DFT results

r²SCAN predicts that cleavage fracture on (310) planes in Cu (Fm-3m, cubic) (cut across the 0.56 Å interlayer gap) (remark: not checked against measurements) has a work of cleavage into two relaxed (1×1) surfaces of 3.79 J/m^2, a rigid W_sep (both faces together, unrelaxed) of 3.91 J/m^2, an ideal cleavage strength (rigid separation) of 22.9 GPa, a displacement jump at peak traction of 0.6 Å and an ideal work of separation per severed bond (no relaxation) of 0.35 eV.
RPBE on rescaled PBEsol geometries predicts that cleavage along a (0001) plane doped with Sn at Co sites in Co (P63/mmc, hexagonal) (Sn coverage 4.78 atoms nm⁻² or 1 per 4 primitive 1×1 cells, no net cell charge, cleavage through a 1.98 Å interlayer gap) (remark: not checked against measurements) has an ideal work of separation to form two relaxed surfaces of 2.27 J/m^2.
PBEsol on rescaled r²SCAN geometries gives cleavage along a (111) plane doped with Li at Al sites in Al (Fm-3m, cubic) (Li coverage 3.63 atoms nm⁻² or 1 per 4 primitive 1×1 cells, no net cell charge, cleavage through a 2.30 Å interlayer gap) (remark: not checked against measurements) an ideal work of separation to form two relaxed surfaces of 1.825 J/m^2.
PBEsol on rescaled r²SCAN geometries gives cleavage fracture on (001) planes in magnesium fluoride (MgF2) (P42/mnm, tetragonal) (rutile form, two Mg–F-terminated surfaces, layer spacing at the cut 1.52 Å before cleavage) (remark: not checked against measurements) a work of cleavage into two relaxed (1×1) surfaces of 2.09 J/m^2, a rigid W_sep (both faces together, unrelaxed) of 2.70 J/m^2 and a σ_max of the rigid traction–separation curve (estimated at the r²SCAN peak position) of 19.7 GPa.
r²SCAN gives cleavage fracture on (110) planes in lead sulfide (PbS) (Fm-3m, cubic) (cleavage across an interplanar gap of 2.11 Å, exposing Pb and S atoms on each side) (remark: not checked against measurements; may depend on the slab's thickness) a work of cleavage into two relaxed (1×1) surfaces of 0.773 J/m^2.
r²SCAN predicts that cleavage fracture on (111) planes in intermetallic NiAl (Pm-3m, cubic) (cleaved between atomic layers 0.83 Å apart, one surface Ni-terminated and the other Al-terminated) (remark: not checked against measurements) has a work of cleavage into two relaxed (1×1) surfaces of 4.51 J/m^2, a rigid W_sep (both faces together, unrelaxed) of 4.84 J/m^2, an ideal cleavage strength (rigid separation) of 29.6 GPa, a displacement jump at peak traction of 0.6 Å and an ideal work of separation per severed bond (no relaxation) of 0.36 eV.